Calculated properties

formula; symmetry; system; functional; remark; result
low-cristobalite SiO₂(101) carrying 4.9 single silanol (≡Si–OH) sites per nm²; -; "etch step (*O)2(*S)SiF + HF(g) + HF(g) → (*O)2SiF2 + *SH + HF(g) (HF breaking the Si-S back bond, with a second HF as the proton's relay; S in place of one of the site's O neighbours), 1.63 nm² slab model"; r²SCAN+rVV10; -; "ΔE_ZPE, adsorbed reactant to TS -0.13 eV; ZPE correction to ETS (referenced to the separated reactants) 0.03 eV; E_coads(with ZPE) − E_coads(without ZPE) for both molecules before reaction 0.16 eV; ΔE_ZPE (separated reactants → separated products) 0.05 eV"
wurtzite GaN with B replacing Ga at the 180° domain wall on (10-10); -; inversion domain boundary of zigzag IDB* type, charge state 0, wall area per defect 99 Å², wall advancing as a flat plane; r²SCAN on r²SCAN+rVV10 geometries; not checked against measurements; "activation energy of the single wall step that crosses the defect, taken in the easier direction 3.167 eV; barrier to the wall stepping through the defect in the less favourable direction 3.179 eV; ΔE_barrier for the DW to pass the defect, overall, easier direction 3.599 eV; maximum cumulative energy rise as the domain wall passes the defect, harder direction 3.599 eV; energy barrier for moving the defect-free domain wall over the same wall area 3.418 eV"
single-atom H adsorbate on the Ru(10-15) facet; -; -; r²SCAN+rVV10//rev-vdW-DF2; the same calculation in rev-vdW-DF2 missed its lab check; formation energy with H₂(g) as the reference state -0.76 eV
monoclinic HfO2; P21/c; C on O's site next to Ca on Hf's site, charge +2, at a 3-fold site of O, C1 symmetry, atom: the defect's C, with 2 O, 3 Hf and 1 Ca as neighbours; DFT (r2SCAN); -; "ωE (stiffest axis, all other atoms clamped) 1065 1/cm; second-highest vibrational wavenumber from the single-atom partial Hessian (all other atoms frozen) 943 1/cm; single-atom vibrational frequency in the softest direction with all other atoms frozen 451 1/cm"
amorphous Si3N4 with 4.3 NH2 and 4.3 NH per nm²; -; "reaction N-H* + HfCp(OMe)3 → N-Hf(C5H5)(OMe)2* + MeOH (HfCp(OMe)3 = (cyclopentadienyl)trimethoxohafnium) at a full inhibitor layer of acetylacetone (enol) (bound by Hacac + NH2* → C5H7O2* + NH3; 3.4 per nm²), less one molecule per cell,, 1.16 nm² cell, gas at 10 Pa"; transition-state theory on ωB97M-V//r²SCAN+rVV10; "not checked against measurements; its edge-sharing tetrahedra may be unusually reactive; one patch of a glass that a learned potential made; the slab has a lower form; with estimated vibrations"; "lg(r_net / s⁻¹) per site, competing pathways excluded, T = 150 °C -15.7; lg(r_net / s⁻¹) per site, competing pathways excluded, T = 250 °C -13.9; lg(r_net / s⁻¹) per site, competing pathways excluded, T = 350 °C -12.6"
a-InGaZnO₄ (cooling rate 3 K/ps); -; "Zn atom (bonded to 4 O; 2.44 Å from the defect) at interstitial H (charge +1; as a hydroxyl; nearest metals Zn at 2.4 Å, Zn at 2.4 Å, In at 2.6 Å, Zn at 2.7 Å and In at 2.9 Å)"; HSE06 on r²SCAN geometries; "such values missed their lab check; a learned potential made the glass"; C_Q(⁶⁷Zn) -17.4 MHz
Ge(100)-(2×1), with one Cl on each dimer atom; -; "etch step (*Ge)GeCl3 → *GeCl + GeCl2(g) (GeCl2 leaving; once the site has reacted with 2 Cl2), 1.28 nm² cell"; transition-state theory on RPBE//r²SCAN+rVV10; "r2SCAN+rVV10 missed its lab check on barriers; includes the strain of a crowded layer"; "log10[k(25 °C)/s⁻¹] for crossing the barrier 7.0; log10[k(250 °C)/s⁻¹] for crossing the barrier 9.5; log10[k(600 °C)/s⁻¹] for crossing the barrier 10.8"
Si(111) covered by 1 ML H (one per top Si atom); -; "etch step (*Si)2SiF2 → the surface without it + SiF2(g) (SiF2 leaving; once the site has reacted with 1 HF), A = 1.15 nm² per surface cell"; HSE06-D3(BJ)//r²SCAN+rVV10; "r2SCAN+rVV10 missed its lab check on barriers; no saddle was found"; ΔE‡ 3.26 eV
cubic SiC (3C, F-43m) with 3.7% of the silicon atoms replaced by germanium (1.8×10²¹ cm⁻³); -; periodic dopants in the neutral charge state, lattice vectors of the r2SCAN-relaxed undoped host, spin-orbit effects omitted; HSE06 on r²SCAN geometries; not checked against measurements; root-mean-square matrix element for electron scattering by dopants, multiplied by the cell volume, at wavevector transfer 0.96 Å⁻¹ and 0.89 eV from the band edge 4 eV Å³
pair of neutral He and Ag atoms in vacuum; -; lowest state found, referenced to the free atoms; scalar-relativistic MP2; not checked against measurements; "interatomic potential at 0.7 Å 70.69 eV; interatomic potential at 0.8 Å 43.81 eV; interatomic potential at 0.9 Å 27.54 eV; interatomic potential at 1 Å 17.39 eV; interatomic potential at 1.1 Å 11.04 eV; interatomic potential at 1.2 Å 7.105 eV"
one Bi atom on free-standing graphene with a trivacancy; -; -; rev-vdW-DF2 on r²SCAN+rVV10 geometries; the same calculation in r2SCAN+rVV10 missed its lab check; "Eb at the lowest-energy site, relative to the free atom (positive = bound) 4.37 eV; energy at the penetration transition state, referenced to the free atom -1.43 eV; energy at the most stable site relative to an adatom on the pristine sheet -4.19 eV; ΔETS for passing through the sheet (ref. adatom on pristine sheet) -1.25 eV"
gaseous Br2; -; 10 Pa in N₂ carrier gas at 100 Pa; unimolecular rate theory on PBE0-D3(BJ); the same calculation in ωB97M-V missed its lab check on main-group rates; "log10(k_max / s⁻¹) for total one-step unimolecular decomposition at 100 °C, with k_max an upper bound -19.5; log10(k_max / s⁻¹) for total one-step unimolecular decomposition at 200 °C, with k_max an upper bound -13.9; log10(k_max / s⁻¹) for total one-step unimolecular decomposition at 300 °C, with k_max an upper bound -10.3; log10(k_max / s⁻¹) for total one-step unimolecular decomposition at 400 °C, with k_max an upper bound -7.8"
single B-for-Si substitution in the terminating Ni/Si plane of NiSi(010); -; crystal axes b, a, c in order of increasing length; BEEF-vdW on rescaled rev-vdW-DF2 geometries; "the same calculation in rev-vdW-DF2 missed its lab check on pure metals; run without spin, though it may be magnetic"; "formation energy of substitutional B at the Si site relative to BH₃(g) − 3/2 H₂(g) and Si(s) -0.02 eV; impurity segregation energy, E(this site) − E(same site type 5.0 Å deep) -0.34 eV"
extra Ru atom adsorbed on the terminating Ru/Si layer of CsCl-type RuSi(211); -; bulk-terminated surface; DFT (PBEsol); "the same calculation in r2SCAN missed its lab check on pure metals' adatoms; its lowest form is Ru on Si's site plus Si adatom; a lower path may exist; uses lower magnetic states in which it wasn't relaxed; this ideal face wouldn't be stable in equilibrium"; "Em (⊥ [01-1]) 1.93 eV; sum of formation and migration energies for diffusion across [01-1], stoichiometric composition at 300 °C 3.88 eV; migration barrier across [01-1] relative to the lowest metastable state on the path 1.69 eV"
bare Cu(111); -; "reaction [C5HF6O2]* + Hf(NMe2)4 → NMe2* + [C5HF6O2]Hf(NMe2)3* (Hf(NMe2)4 = tetrakis(dimethylamido)hafnium) at a full inhibitor layer of hexafluoroacetylacetone (enol) (bound by Hhfac → C5HO2F6* + ½ H2; 2.7 per nm²), less one molecule per cell,, 1.48 nm² cell"; rev-vdW-DF2//r²SCAN+rVV10; not checked against measurements; reaction energy with the products still adsorbed, referenced to the separated reactants -0.82 eV
the gas-phase reaction HfCpBr3 → HfCpBr2 + Br; -; -; PBE0-D3(BJ); not checked against measurements; "bond dissociation enthalpy at 298 K 414.7 kJ mol⁻¹; molar reaction entropy Δ_rS_m at 298 K and 1 bar 137 J/(mol K)"
clean TiN(100) surface; -; "reaction Ru(C6H6)(chd) → Ru(chd)* + C6H6* (Ru(C6H6)(chd) = (benzene)(1,3-cyclohexadiene)ruthenium) at a full inhibitor layer of aniline (bound by aniline → C6H6N* + ½ H2; 4.5 per nm²), less one molecule per cell,, cell footprint 1.78 nm², gas pressure set to 10 Pa"; transition-state theory on r²SCAN+rVV10; "not checked against measurements; a by-product's leaving isn't counted; from a constrained structure, not a true saddle; its electronic state is in doubt; with estimated vibrations"; "lg(r_net / s⁻¹) per site, competing pathways excluded, T = 150 °C -31.7; lg(r_net / s⁻¹) per site, competing pathways excluded, T = 250 °C -25.8; lg(r_net / s⁻¹) per site, competing pathways excluded, T = 350 °C -21.8"
indium zinc oxide (amorphous, 1 In per 1 Zn); -; "In atom (neighbours O at 2.11, 2.15, 2.26, 2.31 and 2.38 Å; nearest metal Zn at 2.92 Å; 5.19 Å from the defect) with the most spin in its sphere at an O vacancy holding one H (charge 0; as H on metal; the missing O was bonded to 2 In and 2 Zn; nearest metals In at 2.0 Å, Zn at 2.1 Å, In at 2.2 Å, Zn at 2.3 Å and Zn at 3.0 Å)"; HSE06 on r²SCAN geometries; "not checked against measurements; a learned potential made the glass; it may ionize in a larger cell; this method's Ga and In couplings were 30 to 70% too small in two measured radicals; the isotropic part lacks core polarization; this form is never the stable one in HSE06"; "¹¹⁵In Fermi contact hyperfine coupling 2131 MHz; principal value of A(¹¹⁵In) with the smallest magnitude 2055 MHz; intermediate-magnitude principal value of the ¹¹⁵In hyperfine tensor 2060 MHz; principal ¹¹⁵In hyperfine coupling constant of greatest magnitude 2279 MHz"
free pair of neutral iridium atoms; -; lowest state found, referenced to the free atoms; scalar-relativistic ωB97M-V; not checked against measurements; "interatomic potential at 0.45 Å 7771.1 eV; interatomic potential at 0.5 Å 5428.0 eV; interatomic potential at 0.6 Å 2765.5 eV; interatomic potential at 0.7 Å 1522.3 eV; interatomic potential at 0.8 Å 872.9 eV; interatomic potential at 0.9 Å 513.7 eV"
O vacancy near the interface of a SiO₂ layer on the polar faces of GaN; -; 1.8 Å into the amorphous SiO2 from interface 2, the N face, (000-1), of GaN against SiO2, at a site bonded to 1 Ga + 1 Si; hybrid DFT (HSE06); "one site in one model; the defect moves or rebonds away from this site; not converged with the cell's size; this method missed its lab check; includes rebonding"; offset ΔQ of the potential energy minima in the configuration coordinate diagram, +2/0 15.9 amu^½ Å
MoI* → Mo* + I* on Mo(321); -; -; harmonic transition-state theory on RPBE//rev-vdW-DF2; -; "log10(kf/s⁻¹) at 200 °C 10.1; log10(kf/s⁻¹) at 300 °C 10.5; log10(kf/s⁻¹) at 400 °C 10.7; log10 of the backward rate constant in site⁻¹ s⁻¹ at 300 °C and unit coverages 11.5"
c-BP; -; C_B center, charge state +1, free-carrier scattering neglected; HSE06 (partly with r²SCAN force constants) + T-matrix and Boltzmann transport; the same calculation in r2SCAN missed its lab check on dopants that give free carriers; "lattice thermal conductivity at 300 K for a defect concentration of 1 × 10¹⁷ cm⁻³ 536 W/m·K; lattice thermal conductivity (LTC) with 1 × 10^18 defects/cm^3 at T = 300 K 535 W/m·K; lattice heat conductivity for 1 × 10¹⁹ defects per cubic centimeter at 300 K 532 W/m·K; lattice thermal conductivity at 300 K for a defect concentration of 1 × 10²⁰ cm⁻³ 501 W/m·K; κL at 300 K with 1 × 10²¹ defects/cm³ 358 W/m·K"
α-Al₂O₃(0001) (hydroxylated, bridging OH: 15.3 nm⁻²); -; band of the antisymmetric deformation of CH3 bonded to O (6 modes per cell) at the reacting site after the step O-H* + Hf(OMe)4 → O-Hf(OMe)3* + MeOH, A_cell = 1.4 nm²; r²SCAN+rVV10; "not checked against measurements; the product may have lower forms"; absolute IR intensity A per cell (E-field perpendicular to the surface) 5.3 km/mol
OH-containing amorphous SiO₂ (OH/Si molar ratio 1/6, cell composition Si₃₆O₇₅H₆); -; reaction Si-OH + HCl → Si-Cl + H2O of one molecule with one Si-OH bond, local geometry of one 1.62 Å bond selected for an energetically low transition state: target Si linked to 4 O, outgoing O to 1 H and 1 Si at 118° relative to the reacting bond; r²SCAN+rVV10; "not checked against measurements; the glass is a bond-switching model"; energy of the pre-reaction complex relative to the gas-phase molecule and the bare glass -0.53 eV